First-principles data

Compound  Space group  System  Method  Remark  Result
hafnium oxide  P4_2/nmc, no. 137  Al interstitial (Al_i)  DFT-HSE06  this charge state isn't settled  distance from the Al atom to its nearest neighbour, O (charge +3) 1.85 Å; distance from the Al atom to its nearest neighbour, O (charge +2) 1.83 Å; distance from the Al atom to its nearest neighbour, O (charge +1) 1.83 Å
ZnInGaO4  R3m  interstitial Al  DD-RSH-CAM  the guest may have taken a host atom's site; this charge state isn't settled  distance from the Al atom to its nearest neighbour, O (charge +3) 1.75 Å
WO3  P21/c  Al on W's site  DFT-r2SCAN  this charge state isn't settled  distance from the Al atom to its nearest neighbour, O (charge -3) 1.85 Å; displacement of the Al atom from the lattice site (charge -3) 0.07 Å
anatase titanium dioxide  I4_1/amd, no. 141  Al interstitial (Al_i)  DFT-r2SCAN  -  distance from the Al atom to its nearest neighbour, O (charge +3) 1.81 Å
cubic Sc2O3  Ia-3  Al on Sc's site, on the 8a site with 6 O neighbours at a mean 2.12 Å  DFT-HSE06  -  distance from the Al atom to its nearest neighbour, O (charge +2) 1.82 Å; displacement of the Al atom from the lattice site (charge +2) 0.32 Å
monoclinic ZrO2  P21/c  interstitial Al  DD-RSH-CAM  -  distance from the Al atom to its nearest neighbour, O (charge +3) 1.77 Å; distance from the Al atom to its nearest neighbour, O (charge +1) 1.75 Å